DFT results

ωB97X-D3(BJ) predicts that the transition state of the gas-phase silylation Pt(CH3)2(cod) + Si2Cl6 → Pt(SiCl3)(CH3)(cod) + SiCl3CH3 (singlet path, step 2 of 2; cod: 1,5-cyclooctadiene) has a scissile Pt–C bond distance of 2.39 Å, a Pt-C MBO (bond broken on reaction) of 0.38, a length of the Si-Si bond cleaved in the reaction of 3.73 Å, a Mayer bond order of the Si-Si bond cleaved in the reaction of 0.03, a Pt–Si separation for the bond created by the reaction of 2.30 Å and a MBO(Pt–Si) for the bond formed during the reaction of 0.95.